Computed values

reaction Al(hfac)Cl2* → AlCl2* + hfac* on Al-terminated θ-CuAl2(001), hfac: hexafluoroacetylacetonate
functional: rev-vdW-DF2
remark: this method missed its lab check; DFT didn't follow the whole path
activation energy (Ea) relative to the adsorbed reactant state: 0.96 eV
TS energy vs. gas-phase reactant: -1.66 eV

the reaction HBr* → Br* + H* on Si-terminated tetragonal MoSi2(112)
functional: RPBE//rev-vdW-DF2
activation energy (Ea) relative to the adsorbed reactant state: 0.09 eV
TS energy vs. gas-phase reactant: 0.11 eV

Al(iPr-amd)Cl2* → AlCl2* + iPr-amd* on Al/Ni-terminated NiAl(110), iPr-amd: N,N'-diisopropylacetamidinate
functional: rev-vdW-DF2
remark: this method missed its lab check
activation energy (Ea) relative to the adsorbed reactant state: 0.46 eV
TS energy vs. gas-phase reactant: -0.73 eV

ring opening of cyclic C6* to a C6* chain on the Mo(321) surface, chain-C6: a chain of bare carbon atoms, ring-C6: a ring of bare carbon atoms
functional: optB88-vdW//rev-vdW-DF2
remark: the same calculation in rev-vdW-DF2 missed its lab check
activation energy (Ea) relative to the adsorbed reactant state: 0.42 eV

N(CH3)2* dissociation into CH3NCH2* + H* on ScSi(010) (Sc/Si termination, c < a < b setting)
functional: r2SCAN+rVV10//rev-vdW-DF2
remark: the same calculation in rev-vdW-DF2 missed its lab check
activation energy (Ea) relative to the adsorbed reactant state: 1.07 eV

the reaction N2* → 2 N* on Ni/Si-terminated NiSi(010) (axes b < a < c)
functional: RPBE//rev-vdW-DF2
remark: a much lower path may exist
activation energy (Ea) relative to the adsorbed reactant state: 1.92 eV
TS energy vs. gas-phase reactant: 1.96 eV

splitting of chemisorbed AlH3F into adsorbed AlH3 and a fluorine adatom on Al-terminated Al3Ta(110)
functional: RPBE//rev-vdW-DF2
remark: only an estimate, as no saddle converged
activation energy (Ea) relative to the adsorbed reactant state: 0.18 eV

CH(ads) → C(ads) + H(ads) on Ir(211)
functional: optB88-vdW//rev-vdW-DF2
remark: the same calculation in rev-vdW-DF2 missed its lab check
activation energy (Ea) relative to the adsorbed reactant state: 0.99 eV

the reaction CNH* → CN* + H* on N-terminated ε-TaN(10-11)
functional: rev-vdW-DF2
remark: this method missed its lab check; a much lower path may exist
activation energy (Ea) relative to the adsorbed reactant state: 1.17 eV

elementary step Al(CH3CH(CH3)O)I2* → Al(CH3CH(CH3)O)I* + I* over γ-TiAl(110) with Al termination
functional: r2SCAN+rVV10//rev-vdW-DF2
remark: the same calculation in rev-vdW-DF2 missed its lab check; the slab's lower magnetic state isn't used; the top lies below the separated reactants or products
activation energy (Ea) relative to the adsorbed reactant state: 0.13 eV
TS energy vs. gas-phase reactant: -2.89 eV

reaction W((CH3)3CN)2(N(CH3)2)* → W((CH3)3CN)2* + N(CH3)2* on W(110)
functional: optB88-vdW//rev-vdW-DF2
remark: the same calculation in rev-vdW-DF2 missed its lab check
activation energy (Ea) relative to the adsorbed reactant state: 1.00 eV

cyclo[CH2CH2CH2CH2CHCH]* → cyclo[CH2CH2CH2CHCHCH]* + H* on N/Ti-terminated TiN(100)
functional: rev-vdW-DF2
remark: this method missed its lab check
activation energy (Ea) relative to the adsorbed reactant state: 1.23 eV
TS energy vs. gas-phase reactant: 0.56 eV

reaction HCl* → Cl* + H* on Co/Si-terminated CoSi(100) precovered with 8.5 Cl per nm², in-plane cell area 1.17 nm²
functional: optB88-vdW//rev-vdW-DF2
remark: the same calculation in rev-vdW-DF2 missed its lab check on clean surfaces' barriers; the surface itself rearranges
activation energy (Ea) relative to the adsorbed reactant state: 0.91 eV
TS energy vs. gas-phase reactant: 0.64 eV

the reaction CH3NC(CH3)N* → CH3NC(CH2)N* + H* on Al-terminated RuAl(100)
functional: rev-vdW-DF2
remark: this method missed its lab check; the program warned about an electronic state
activation energy (Ea) relative to the adsorbed reactant state: 1.26 eV

elementary step Rh(CH2CHCH2)(CH2CHCH)* + * → Rh(CH2CHCH2)* + CH2CHCH* on Rh(111)
functional: RPBE//rev-vdW-DF2
remark: the saddle has no imaginary mode on a rigid slab
activation energy (Ea) relative to the adsorbed reactant state: 0.20 eV

reaction Ru(CH2CHCHCH2)(PhEt)* → Ru(cyclo[C(CHCH3)CHCHCHCHCH])(CH2CHCHCH2)* + H* on Ru(0001), PhEt: ethylbenzene
functional: r2SCAN+rVV10//rev-vdW-DF2
remark: the same calculation in rev-vdW-DF2 missed its lab check
activation energy (Ea) relative to the adsorbed reactant state: 0.47 eV
TS energy vs. gas-phase reactant: -3.45 eV

Al(CH3CH(CH2)CH3)3Cl* → Al(CH3CH(CH2)CH3)2Cl* + CH3CH(CH2)CH3* on the Al/Ir-terminated IrAl(110) surface
functional: r2SCAN+rVV10//rev-vdW-DF2
remark: the same calculation in rev-vdW-DF2 missed its lab check; a bond is so stretched that an adsorbate may be little more than its pieces; the path may not begin at the reactant's pose; DFT didn't follow the whole path
activation energy (Ea) relative to the adsorbed reactant state: 0.16 eV

splitting of chemisorbed SiH3F into adsorbed SiH3 and a fluorine adatom on Si-terminated Mo5Si3(110)
functional: r2SCAN+rVV10//rev-vdW-DF2
remark: the same calculation in rev-vdW-DF2 missed its lab check; it probably has a faster way to split
activation energy (Ea) relative to the adsorbed reactant state: 1.32 eV
TS energy vs. gas-phase reactant: -0.09 eV

the reaction SiCl3* → SiCl2* + Cl* on Si-terminated CoSi2(111)
functional: optB88-vdW//rev-vdW-DF2
remark: the same calculation in rev-vdW-DF2 missed its lab check
activation energy (Ea) relative to the adsorbed reactant state: 0.39 eV

surface reaction SiCl3CH3_ads → CH3_ads + SiCl3_ads on NiSi2(111), Si termination
functional: RPBE//rev-vdW-DF2
remark: the reactant is unbound in this method, so this means little
activation energy (Ea) relative to the adsorbed reactant state: 1.64 eV

Cl loss from TiCl4* to give TiCl3* and Cl* on the Si-terminated (210) facet of TiSi (axis convention b < c < a)
functional: rev-vdW-DF2
remark: this method missed its lab check
activation energy (Ea) relative to the adsorbed reactant state: 0.29 eV
TS energy vs. gas-phase reactant: -2.12 eV

elementary step AlCl3F* → AlCl2F* + Cl* at the Al/Rh-terminated (110) surface of RhAl
functional: RPBE//rev-vdW-DF2
activation energy (Ea) relative to the adsorbed reactant state: 0.56 eV

elementary step CH2OH* → HCHO* + H* on the Si-terminated (011) surface of IrSi (axes b < a < c)
functional: optB88-vdW//rev-vdW-DF2
remark: the same calculation in rev-vdW-DF2 missed its lab check
activation energy (Ea) relative to the adsorbed reactant state: 0.51 eV

splitting of chemisorbed SiClF2 into adsorbed SiClF and a fluorine adatom on Si-terminated NbSi2(10-12)
functional: rev-vdW-DF2
remark: this method missed its lab check
activation energy (Ea) relative to the adsorbed reactant state: 0.27 eV